Calculated properties

[mBJ] monoclinic ordered Ge0.625Si0.375 [Cm, monoclinic]: theoretical band gap = 0.7 eV
[DFT-PBE] Ti2Sn2ReSe10, 2D sheet: work function φ = 5.5 eV